Computed values

- ZrB2 in P6/mmm, Ge migration by the vacancy mechanism, on Zr's site, paired with a vacancy of Zr: PBEsol on r2SCAN geometries (remark: not checked against measurements; activation energies built on it missed their lab check) migration barrier within the (001) plane 4.59 eV, upper limit on the migration energy for diffusion in all three dimensions 8.46 eV, energy of the highest solute–vacancy exchange transition state above the lowest-energy solute–vacancy pair 4.59 eV
- TaNBr₄* → TaBr₄* + N* on ε-TaN(101̄1) (N-terminated): optB88-vdW//rev-vdW-DF2 (remark: this method puts whole depositions too far uphill) reaction energy with each species adsorbed separately 0.32 eV
- Nb in place of one Mo atom 1.4 Å below the Mo(100) surface: BEEF-vdW on rescaled rev-vdW-DF2 geometries (remark: the same calculation in rev-vdW-DF2 missed its lab check on pure metals) substitution energy of Nb for Mo relative to bulk Nb and bulk Mo -0.22 eV, ΔE_seg (this site minus the equivalent site at 4.6 Å depth) -0.01 eV
- BN in F-43m, Cl on N's site, neutral: HSE06 (partly with r2SCAN force constants) + T-matrix and Boltzmann transport (remark: the same calculation in r2SCAN missed its lab check; from a small supercell, whose images affect the defect strongly) critical defect concentration for a 10% drop in κL at 300 K 3.8e+18 per cm³, critical defect concentration for a 50% drop in κL at 300 K 6.5e+19 per cm³
- freestanding (011)-oriented Hf₀.₅Zr₀.₅O₂ thin film 8 cation layers thick, cut from the ferroelectric orthorhombic Pca2_1 phase, polar axis c, Hf and Zr in alternate planes, at -3% biaxial strain, with 1 × (OH⁻ added on the positive face and H⁺ added on the negative face) per 35 Å² cell: LDA on r2SCAN+rVV10 geometries (remark: not checked against measurements; it may have no barrier to the lower form; sensitive to the arrangement of H; only metastable) vacuum level (VL) offset of the +P face with respect to the −P face 0.86 eV
- V_O near the orthorhombic Hf₀.₅Zr₀.₅O₂(100)/amorphous Al₂O₃ interface, 4.2 Å into the amorphous Al2O3 from interface 1, at a site bonded to 3 Al: HSE (remark: one site in one model; a metastable level; not converged with the cell's size; a lower structure may be missing; this method missed its lab check) trap energy above the o-Hf₀.₅Zr₀.₅O₂ valence band maximum, +2/+1 transition 3.83 eV, (+2/+1) transition level below the conduction band minimum of orthorhombic Hf₀.₅Zr₀.₅O₂ 1.73 eV, ε(+2/+1) − E_VBM, a-Al₂O₃ 3.35 eV, Ec − E(+2/+1), amorphous Al₂O₃ 2.09 eV
- α-gallium mononitride, S–Li defect pair (S_N–Li_Ga), net spin 1 μB at charge 0 and 0 μB at charge -1: HISS (remark: such values missed their lab check) energy released on relaxing charge state 0 from the equilibrium geometry of charge state -1 to its own 0.77 eV, electron–phonon coupling strength (Huang–Rhys factor) in charge state 0, from the geometry of charge state -1 18, effective phonon energy at charge 0, 0/-1 configuration coordinate 37 meV, energy released on relaxing charge state -1 from the equilibrium geometry of charge state 0 to its own 0.85 eV, electron–phonon coupling strength (Huang–Rhys factor) in charge state -1, from the geometry of charge state 0 18, effective phonon energy at charge -1, 0/-1 configuration coordinate 43 meV
- tetragonal (P42/nmc) ZrO2 with Ca on 6.25% of the cation sites and compensating vacancies on 3.12% of the O sites, clamped to the polar phase's (001) plane at +2% biaxial strain, in its own lowest orientation, one quasi-random Zr30Ca2O62 cell: r2SCAN+rVV10 (remark: the tetragonal cell is distorted, and is tetragonal only on average) Z*(Ca), mean 2.49 e, Z*(Zr), mean 5.33 e, Z*(O), mean -2.66 e
- Al2O3 on Si(001), Si dangling bond (backed by two Si and one O) with P in place of the Si (charge -1; spin moment 1 μB; 0.8 Å into the Si from the interface; nearest its centre are P at 0.0 Å, Si at 2.2 Å and Si at 2.2 Å) in a stack: PBEsol on HSE06 geometries (remark: atoms' shifts narrowly missed their lab check; one small model of the interface; includes a wider rearrangement of the stack) initial-state O 1s BE shift due to the defect for the atom with the lower of 2 distinct values 4.0 Å from its center -0.61 eV, defect-induced ΔEB(O 1s) (initial state, one atom 4.0 Å from the defect center, higher of 2 distinct values there) -0.11 eV
- Pb-substituted 4H-SiC (P63mc, dopant concentration 7.6×10²⁰ cm⁻³, 1.56% of C positions), periodic array of neutral dopants, site beside 4 Si (hexagonal), at the undoped r2SCAN lattice, site symmetry 3m, no spin-orbit coupling: HSE06 on r2SCAN geometries (remark: not checked against measurements) theoretical band gap Eg of the undoped host 3.136 eV
- HfO₂:Gd (Pca2₁, 6.25% cation-site substitution, 1.56% of O sites vacant for charge balance), (111) film at +3% biaxial strain, one quasi-random Hf30Gd2O63 cell, lowest unconstrained path found for polarization reversal in 32 formula units: r2SCAN+rVV10 (remark: not checked against measurements) polarization reversal barrier 23.5 meV per formula unit
- Ru(0001), with a quarter layer of O in hcp hollows (2×2), band of the bend of CH bonded to two C and Ru (mixed with the skeletal bend at CH bonded to two C and Ru; the 7th highest in wavenumber of 7 such; 10 modes per cell) at the reacting site after the step RuCp2 → Ru(C5H5)* + C5H5*, 1.0 nm² cell: GGA-PBEsol (remark: not checked against measurements; the product may have lower forms) integrated IR absorption intensity per cell, polarised along the surface normal 26 km/mol
- amorphous In-Ga-Zn oxide (In:Ga:Zn = 4:1:1), O atom (neighbours Ga at 1.88 Å (which has 4 O), Zn at 1.98 Å (4 O), In at 2.12 Å (6 O)), defect-free, quenched sample 7, 1 eV broadening, energy scale calibrated to ZnO's measured peak: r2SCAN with a full core hole (remark: not checked against measurements; a learned potential made the glass) absolute height of the 1st of 3 peaks in the oxygen K-edge absorption spectrum 0.99 Mb, O K-edge XAS intensity at the top of peak 2 of 3 (as a cross section) 1.02 Mb, photoabsorption cross-section σ at the 3rd of 3 O K-edge peaks 0.42 Mb
- β-Si3N4(0001) with 6.0 OH and 6.0 NH per nm², N atom (in C11H24HfN3; bonded to 2 C and Hf; N-C 1.45 Å, N-Hf 2.03 Å) of reacted HfCp(NMe2)3 (turned into C11H24HfN3 (with H from the slab, on O)), coverage 0.67 per nm²: HSE06 ΔSCF on r2SCAN+rVV10 geometries (remark: its lab check passed, but had no case like this; the surface is metastable, as it has a lower form; other products may be lower) N 1s binding energy (referenced to the vacuum level of the adsorbate-free surface, calibrated to one measured line) 402.93 eV, ΔBE(N 1s) vs. the substrate peak 0.03 eV
- reaction Hf(NH2)Cp2* → HfCp2* + NH2* on Hf/N-terminated HfN(100): optB88-vdW//rev-vdW-DF2 (remark: this method puts whole depositions too far uphill) reaction energy with each species adsorbed separately 0.52 eV
- zirconium(IV) oxide (ZrO₂) in #137, Ce at the Zr position (Ce_Zr): HSE (remark: a further charge may be stable; not checked against measurements) highest stable charge q 0.00 e